Calculated properties

triclinic CsNa₂YAl₂V₈Si₁₄O₄₆ (P1), share: 15 | HSE06 with 15% exact exchange | band gap calculated using HSE06 with 15% Hartree–Fock exchange: 0.95 eV